r2SCAN+rVV10 run on BaN2Zr (P4/nmm, #129) finished: strain at the best match to Si(001) that keeps its symmetry = 7.6 %, strain at the best simple match to Si(001) that keeps its symmetry = 7.62 %, strain at the best simple match to Si(001) = 7.6 %
r2SCAN meta-GGA run on HP3-S2Si finished: strain at the best match to Si(001) that keeps its symmetry = 2.0 %, smallest cell that fits Si(001) within 2% = 30 Å², strain at the best simple match to Si(001) that keeps its symmetry = 2.0 %, strain at the best simple match to Si(001) = 2.0 %